Compound	Case	Functional	Remark	Initial-state chemical shift of the O 1s binding energy from its mean in the defect-free film [eV]	Initial-state contribution to the O 1s binding energy shift, referenced to the same atom with no defect present [eV]
amorphous InGaZnO4 quenched at 3 K/ps	O atom (bonded to 2 In and 2 Zn; 3.64 Å from the defect) at interstitial H (charge -1; as a hydroxyl; nearest metals Zn at 2.3 Å, Zn at 2.5 Å, In at 2.6 Å, In at 2.6 Å and Ga at 3.0 Å)	r2SCAN	not checked against measurements; a learned potential made the glass; it may ionize in a larger cell; metals trap two of the electrons, and in HSE06 such forms are almost never as stable as charge +1; without the cell's charged background, about 0.2 eV higher per unit of positive charge; with the core hole its sign may differ	0.21	0.26